Computed values

According to r2SCAN, Cu5 Ge1 Pd4 (P1̄) has an optical dielectric constant (real part, 633 nm) of -9.9 and an optical dielectric constant (imaginary part, 633 nm) of 19.

At the r2SCAN+rVV10 level, Ta2S8At (I422) shows an optical dielectric constant (real part, 633 nm) of 12 and an optical dielectric constant (imaginary part, 633 nm) of 3.0.

According to r2SCAN, Y4MgGa12 (Im-3m) has an optical dielectric constant (real part, 633 nm) of -8.9 and an optical dielectric constant (imaginary part, 633 nm) of 35.

According to r2SCAN, Ba2RuRhGa6 (Immm) has an optical dielectric constant (real part, 633 nm) of 7.3 and an optical dielectric constant (imaginary part, 633 nm) of 21.

According to r2SCAN, C1 Ge1 La3 (Pmc2₁) has an optical dielectric constant (real part, 633 nm) of 6.1 and an optical dielectric constant (imaginary part, 633 nm) of 16.

According to r2SCAN, Ag1 Ca2 Mg1 (Amm2) has an optical dielectric constant (real part, 633 nm) of -12 and an optical dielectric constant (imaginary part, 633 nm) of 5.3.

At the r2SCAN level, Ag2 Ca2 Mg3 (C2/m) shows an optical dielectric constant (real part, 633 nm) of -14 and an optical dielectric constant (imaginary part, 633 nm) of 10.

At the r2SCAN level, Ba4Pt2In3 (C2/m) shows an optical dielectric constant (real part, 633 nm) of -4.3 and an optical dielectric constant (imaginary part, 633 nm) of 12.

According to r2SCAN, Cu1 Mg5 Zn1 (P4/mmm) has an optical dielectric constant (real part, 633 nm) of -21 and an optical dielectric constant (imaginary part, 633 nm) of 26.

At the r2SCAN+rVV10 level, S1 Te2 Y3 (I4/mmm) shows an optical dielectric constant (real part, 633 nm) of -2.6 and an optical dielectric constant (imaginary part, 633 nm) of 6.6.

According to r2SCAN, Ag5 Au4 Cu2 (P2/m) has an optical dielectric constant (real part, 633 nm) of -13 and an optical dielectric constant (imaginary part, 633 nm) of 7.7.

At the r2SCAN level, Ca1 Co2 Zn1 (R3m) shows an optical dielectric constant (real part, 633 nm) of 2.4 and an optical dielectric constant (imaginary part, 633 nm) of 15.

At the r2SCAN level, Au1 Mg1 Pd3 (C2/c) shows an optical dielectric constant (real part, 633 nm) of -7.3 and an optical dielectric constant (imaginary part, 633 nm) of 19.

At the r2SCAN level, Ge1 P3 Pd4 Sr2 (P4̄m2) shows an optical dielectric constant (real part, 633 nm) of -8.3 and an optical dielectric constant (imaginary part, 633 nm) of 10.

At the r2SCAN+rVV10 level, As3 La6 S2 Se1 (C2/m) shows an optical dielectric constant (real part, 633 nm) of 5.5 and an optical dielectric constant (imaginary part, 633 nm) of 1.2.

According to r2SCAN, ScPTe (Pnma) has an optical dielectric constant (real part, 633 nm) of 19 and an optical dielectric constant (imaginary part, 633 nm) of 17.

At the r2SCAN level, Rh2 Sn1 Sr2 (C2/c) shows an optical dielectric constant (real part, 633 nm) of -2.7 and an optical dielectric constant (imaginary part, 633 nm) of 19.

At the r2SCAN level, La2 Rh4 Sn3 (Cmce) shows an optical dielectric constant (real part, 633 nm) of 2.4 and an optical dielectric constant (imaginary part, 633 nm) of 20.

At the r2SCAN level, MgNi2Ga5 (Immm) shows an optical dielectric constant (real part, 633 nm) of -6.8 and an optical dielectric constant (imaginary part, 633 nm) of 27.

At the r2SCAN level, CsCl-type PuAs shows an optical dielectric constant (real part, 633 nm) of 2.9 and an optical dielectric constant (imaginary part, 633 nm) of 19.

According to r2SCAN, Mo5 Ti1 V2 (I4/mmm) has an optical dielectric constant (real part, 633 nm) of -3.4 and an optical dielectric constant (imaginary part, 633 nm) of 29.

At the r2SCAN level, Nb3AuGa (P213) shows an optical dielectric constant (real part, 633 nm) of 0.37 and an optical dielectric constant (imaginary part, 633 nm) of 30.

At the r2SCAN level, Ga2 Ir2 Pd1 Zn1 Zr3 (Amm2) shows an optical dielectric constant (real part, 633 nm) of 9.2 and an optical dielectric constant (imaginary part, 633 nm) of 23.

According to r2SCAN, Al2 Ge1 La1 Pd1 (I4mm) has an optical dielectric constant (real part, 633 nm) of 3.0 and an optical dielectric constant (imaginary part, 633 nm) of 25.

At the r2SCAN level, BiScTaO6 (P42nm) shows an optical dielectric constant (real part, 633 nm) of 6.2 and an optical dielectric constant (imaginary part, 633 nm) of 3.1.

According to r2SCAN+rVV10, PtRhSe4 (P2/m) has an optical dielectric constant (real part, 633 nm) of 7.2 and an optical dielectric constant (imaginary part, 633 nm) of 19.

At the r2SCAN level, Ni3 Sc2 Si4 (Cmce) shows an optical dielectric constant (real part, 633 nm) of 1.3 and an optical dielectric constant (imaginary part, 633 nm) of 19.

According to r2SCAN, C1 Co1 La2 Ni1 (P4/mmm) has an optical dielectric constant (real part, 633 nm) of -3.0 and an optical dielectric constant (imaginary part, 633 nm) of 21.

At the r2SCAN level, Ag2 Au3 In2 (C2/m) shows an optical dielectric constant (real part, 633 nm) of -24 and an optical dielectric constant (imaginary part, 633 nm) of 17.

According to r2SCAN, Ca4 Cu1 Pt3 (Pmm2) has an optical dielectric constant (real part, 633 nm) of 1.4 and an optical dielectric constant (imaginary part, 633 nm) of 16.

According to r2SCAN, Au1 Ge3 Pd4 Sr2 (P4̄m2) has an optical dielectric constant (real part, 633 nm) of -8.4 and an optical dielectric constant (imaginary part, 633 nm) of 9.9.

At the r2SCAN level, Al5 Ni1 (P4/mmm) shows an optical dielectric constant (real part, 633 nm) of -34 and an optical dielectric constant (imaginary part, 633 nm) of 42.